| Formula | System | Method | Remark | Result |
|---|---|---|---|---|
| amorphous indium gallium zinc oxide with an atomic ratio of In:Ga:Zn = 2:1:2 | O atom (bonded to 1 In, 1 Ga and 1 Zn; 3.01 Å from the defect) at interstitial H (charge +1; as a hydroxyl; nearest metals In at 2.6 Å, In at 2.7 Å, Ga at 2.7 Å, In at 2.8 Å and In at 3.0 Å) | r2SCAN | not checked against measurements; a learned potential made the glass; without the cell's charged background, about 0.2 eV higher per unit of positive charge; with the core hole its sign may differ | O 1s binding energy shift without final-state effects, relative to the O average in the defect-free film 0.25 eV; O 1s binding energy shift without final-state effects, relative to the same atom in the absence of the defect 0.06 eV |
| amorphous Ga-Zn mixed oxide with a molar Ga-to-Zn ratio of 5:1 | O atom (neighbours Ga at 1.83 Å (which has 4 O), Ga at 1.96 Å (5 O), Ga at 1.97 Å (5 O)), non-defective cell, melt-quench realization 7 | r²SCAN ΔSCF | not checked against measurements; a learned potential made the glass | O 1s BE shift vs. mean O BE of the defect-free film -0.46 eV |